First-principles data

1. bare Mo(110), one impact of a neutral 50 eV Ar atom, incident at 55° from the normal, on a line that passes 1.26 Å from Mo at the top and 1.00 Å from Mo at the top, slab at 0 K, depths below the host's highest atom, negative above it: r2SCAN molecular dynamics (remark: one trajectory, not a mean) distance from the projectile to its nearest atom (at 78.8 fs) 4.55 Å
2. luzonite-type Ga3AlAs4, erbium dopant on an aluminum site, atomically ordered alloy: hybrid DFT (HSE06) distance from the Er atom to its nearest neighbour, As (charge 0) 2.71 Å, displacement of the Er atom from the lattice site (charge 0) 0.03 Å